Computed values

According to PBE+U, Be1 Eu3 Pd8 (space group P63/mmc, #194) has a maximum spin magnetic moment on a single atom of 6.740 μB.